Simulation summary

## one gallium atom on an unsupported 1T-TiS2 monolayer with two sulfur vacancies, one on each side, at the closest possible distance
RPBE on r2SCAN+rVV10 geometries results
remark: not checked against measurements; the empty opening is metastable; assumes that the spin changes freely
through-sheet diffusion barrier from where the atom lands: 1.73 eV

## isolated Ni atom on a suspended pristine 1H-MoSe2 monolayer
RPBE on r2SCAN+rVV10 geometries results
remark: not checked against measurements
through-sheet diffusion barrier from where the atom lands: 1.70 eV